Computed values

## •C≡Si3 center with H added close to the SiO2/4H-SiC{0001} interface of model 2, 1.0 Å into the 4H-SiC from interface 2, the C face, (000-1), of 4H-SiC against SiO2
HISS results
remark: one site in one model; shallow levels aren't counted; a lower structure may be missing
stable charge state q for all Fermi levels in the 4H-SiC gap: 0.00 e